Ti4AlSi7 (I-4m2) by DFT (r2SCAN) → elongation of the equilibrium crystal habit 1, Wulff shape flatness 1.034, area fraction of the dominant facet family in the Wulff shape 32 %, average surface energy of the equilibrium crystal shape 1.80 J/m2, energy of formation of a 5 nm nanocrystal -0.356 eV atom⁻¹, degree of sphericity of the equilibrium crystal habit 0.96